Computed values

LiBaOH [P4/nmm] by DFT (LDA) (remark: doubtful: it includes the strain energy of another functional's geometry) → E_f -1.73 eV per atom
Pb2HgSnTe4 [P4mm] by TPSS (remark: doubtful: it includes the strain energy of another functional's geometry) → E_f -0.26 eV per atom
Y2AgGa [Amm2] by MS-PBEl → E_f -0.53 eV per atom
CaLaCd2Si2 [Imm2] by DFT (r2SCAN) → E_f -0.46 eV per atom
RbK2OCl [P4/mbm] by DFT (r2SCAN) → E_f -1.56 eV per atom
TiNiCoAl [F-43m] by PET-OMat-S (machine-learned potential) → E_f -0.60 eV per atom
In2PbBi2 [C2/m] by mBEEF (remark: doubtful: it includes the strain energy of another functional's geometry) → E_f 0.05 eV per atom
Cu2CdSnSe2S2 [Fmm2] by BLYP → E_f -0.42 eV per atom
Na3LiCu4S4 [C2/m] by hybrid DFT (HSE06) → E_f -0.80 eV per atom
Mn3Si [Pm-3n] by MS-PBEl (remark: doubtful) → E_f -0.10 eV per atom; vs experimental value: Mn3Si (Fm-3m): formation enthalpy -137 kJ/mol (298 K)
Zr2Ti2CoIrSi4 [C222] by hybrid DFT (HSE06) → E_f -0.78 eV per atom
CsHgInF6 [P312] by PET-MAD-S 1.6 (machine-learned potential) → E_f -2.48 eV per atom
WMoRuPt [Pmmm] by PET-MAD-S 1.6 (machine-learned potential) → E_f -0.18 eV per atom
SrCdO2 [P3121] by DFT (r2SCAN) → E_f -2.01 eV per atom
Zn2PS4 [I-42m] by DFT (r2SCAN) → E_f -0.45 eV per atom
Ti3Zn2Si [P4/mmm] by DFT (PBEsol) → E_f -0.36 eV per atom
Zr2Sn2PtS10 [P-3m1] by r²SCAN+rVV10 → E_f -1.09 eV per atom
ZnHOF [R3m], R3m starting geometry by hybrid DFT (HSE06) (remark: doubtful: it includes the strain energy of another functional's geometry) → E_f -1.75 eV per atom
RbSe [Immm] by BLYP → E_f -1.12 eV per atom
Hf2NbAu [P4/mmm] by DFT (LDA) (remark: doubtful: it includes the strain energy of another functional's geometry) → E_f -0.29 eV per atom
Ga2TeSH2 [P1] by HSE06+D3(BJ) → E_f -0.37 eV per atom
SrWS4 [I41/a] by DFT (r2SCAN) → E_f -1.18 eV per atom
Ca2Pd4SiGeBi2 [Amm2] by BEEF-vdW → E_f -0.54 eV per atom
MgMn3Se3Te [P3m1] by hybrid DFT (HSE06) (remark: not the ground state) → E_f -1.03 eV per atom